Calculated properties

Calculations on barium zirconium selenide in Cmmm, #65 with HSE06 yield a computed direct gap Eg,dir of 0.928 eV.
Calculations on TaCoAl5 in P4/mmm with PET-OMat-S (machine-learned potential) yield a heat of formation of -0.32 eV/atom.